Calculated properties

* Fm-3m NbC(100) on P63mc AlN(10-10): r²SCAN+rVV10 (remark: this method failed a lab check: work of separation) interfacial work of separation 1.71 J m⁻²
* tetragonal ZnF2(100) covered by cubic KMgF3(110): r²SCAN+rVV10 interfacial work of separation 1.21 J m⁻², shortest nearest-neighbor distance across the interface 1.95 angstrom, interface dipole -0.871 eV
* cubic ZrN(100) covered by monoclinic Ta2Se3(10-1): r²SCAN+rVV10 interfacial work of separation 1.28 J m⁻², shortest nearest-neighbor distance across the interface 2.74 angstrom, work function difference (Ta2Se3 minus ZrN) 2.40 eV
* tetragonal Cu2WS4(001) covered by tetragonal WO3(001): r²SCAN+rVV10 interfacial work of separation 0.271 J m⁻², shortest nearest-neighbor distance across the interface 3.03 angstrom, interface dipole 0.139 eV